First-principles data

crystal	system	method	remark	result
aqueous reaction Si(OH)₃-OH + H₂F₃⁻ (Si–O bond scission)	3 additional explicit water molecules, 1 M etchant, associative pathway, not the lowest path found	DLPNO-CCSD(T)/CBS//B3LYP-D4 plus ωB97M-V/SMD solvation	this method missed its lab check	maximum Gibbs energy rise from the reactants or any minimum to a later transition state at 25 °C 56.7 kJ mol⁻¹
the aqueous cleavage of the Si-O bond of Si(OH)3-OB(OH)3⁻ (a cluster model of borosilicate glass) by water	3 further explicit waters, in pure water, an alternative to the lowest path found, associative path	LC-ωPBE-D3(BJ)/SMD//B3LYP-D4	this method missed its lab check	maximum Gibbs energy rise from the reactants or any minimum to a later transition state at 25 °C 109.6 kJ mol⁻¹
the aqueous cleavage of the Si-N bond of Si(NH2)2(OH)-NHSiH3 (a cluster model of silicon nitride) by water (helped by NH4⁺)	3 further explicit waters, etchant at 1 mol/L, associative path	ωB97M-V/C-PCM//B3LYP-D4	this method missed its lab check; ωB97M-V's Si-N barriers are far below those from measured etch rates	maximum Gibbs energy rise from the reactants or any minimum to a later transition state at 25 °C 49.1 kJ mol⁻¹; log10 of the per-bond transition state theory rate in s⁻¹ at 25 °C in 1 M etchant 4.2
the aqueous cleavage of the Si-O bond of Si(CH3)(OH)2-OH (a cluster model of a low-k organosilicate) by HF2⁻	3 further explicit waters, etchant at 1 mol/L, associative path	r²SCAN-D4/SMD//B3LYP-D4	this method missed its lab check	maximum Gibbs energy rise from the reactants or any minimum to a later transition state at 25 °C 56.3 kJ mol⁻¹; log10 of the per-bond transition state theory rate in s⁻¹ at 25 °C in 1 M etchant 2.9
silicon–carbon bond scission by the HF₂⁻ ion in water for SiC or SiCO modeled as the cluster Si(OH)₃-CH₂SiH₃	no further explicit waters, etchant at 1 mol/L, associative path	ωB97M-V/C-PCM//B3LYP-D4	this method missed its lab check; B3LYP-D4 and ωB97M-V disagree, so the saddle may be misplaced; with so few waters the separated reactants lie too high, so the etchant seems too reactive	maximum Gibbs energy rise from the reactants or any minimum to a later transition state at 25 °C 124.1 kJ mol⁻¹; log10 of the per-bond transition state theory rate in s⁻¹ at 25 °C in 1 M etchant -8.9
the aqueous cleavage of the Ga-O bond of Ga(OH)2(H2O)-OSi(OH)3 (a cluster model of a silicate of Ga) by water	3 further explicit waters, in pure water, hydrolysis	r²SCAN-D4/SMD//B3LYP-D4	this method missed its lab check; rough, as its top isn't a saddle; the metal has fewer neighbors than in many solids, so may react far more easily than its film; the metal may hold too few waters; ωB97M-V's barriers on metals are below measured ones; forms with a further bridge, which can be much lower, were left out	maximum Gibbs energy rise from the reactants or any minimum to a later transition state at 25 °C 32.6 kJ mol⁻¹; lg(k/s⁻¹) per bond from Eyring theory in pure H2O at 25 °C 7.1
wet-etch step in which aqueous H₂F₃⁻ breaks the Si-O bond of the SiO₂ cluster model Si(OH)₂F-OSi(OH)₃	plus 3 explicit H2O, etchant conc. 1 M, proceeding associatively	ωB97M-V/C-PCM//B3LYP-D4	this method missed its lab check	maximum Gibbs energy rise from the reactants or any minimum to a later transition state at 25 °C 27.1 kJ mol⁻¹; log10 of the per-bond transition state theory rate in s⁻¹ at 25 °C in 1 M etchant 8.0
aqueous Si–N cleavage of the Si(NH₂)₃-NH₂ cluster model of SiN_x with water as the reactant and H₃PO₄ as the promoter	3 additional explicit water molecules, 1 M etchant, associative pathway, not the lowest path found	ωB97M-V/C-PCM//B3LYP-D4	this method missed its lab check; ωB97M-V's Si-N barriers are far below those from measured etch rates	maximum Gibbs energy rise from the reactants or any minimum to a later transition state at 25 °C 52.3 kJ mol⁻¹
acidic Si–N hydrolysis (cluster: Si(CH₃)(NH₂)₂-NHSiH₃, model for: SiCN, etchant: aq. H₃O⁺)	3 additional explicit water molecules, 1 M etchant, associative pathway, not the lowest path found	r²SCAN-D4/SMD//B3LYP-D4	this method missed its lab check; ωB97M-V's Si-N barriers are far below those from measured etch rates	maximum Gibbs energy rise from the reactants or any minimum to a later transition state at 25 °C 69.4 kJ mol⁻¹
Si–N bond-breaking reaction between H₃PO₄ and Si(NH₂)₃-NHSi(OH)₃ (silicon nitride in the cluster approximation) under aqueous conditions	3 additional explicit water molecules, 1 M etchant, associative pathway, not the lowest path found	LC-ωPBE-D3(BJ)/SMD//B3LYP-D4	this method missed its lab check; ωB97M-V's Si-N barriers are far below those from measured etch rates	maximum Gibbs energy rise from the reactants or any minimum to a later transition state at 25 °C 50.0 kJ mol⁻¹
Si–N bond-breaking reaction between H₃PO₄ and Si(NHSiH₃)(NH₂)₂-NHSiH₃ (silicon nitride in the cluster approximation) under aqueous conditions	plus 3 explicit H2O, etchant conc. 1 M, proceeding associatively	r²SCAN-D4/SMD//B3LYP-D4	this method missed its lab check; probably overstates the barrier, as another protonated group would leave first; ωB97M-V's Si-N barriers are far below those from measured etch rates	ΔG‡(25 °C, largest rise from reactants or any earlier minimum, incl. off-path) 42.3 kJ mol⁻¹; log10 of the per-bond transition state theory rate in s⁻¹ at 25 °C in 1 M etchant 5.4
aqueous-phase scission of the Si-C linkage by F⁻ in the Si(OSiH₃)₃-CH₃ cluster representing a low-κ organosilicate dielectric	plus 3 explicit H2O, etchant conc. 1 M, proceeding associatively	ωB97M-V/C-PCM//B3LYP-D4	this method missed its lab check; B3LYP-D4 and ωB97M-V disagree, so the saddle may be misplaced	maximum Gibbs energy rise from the reactants or any minimum to a later transition state at 25 °C 184.1 kJ mol⁻¹; log10 of the per-bond transition state theory rate in s⁻¹ at 25 °C in 1 M etchant -19.5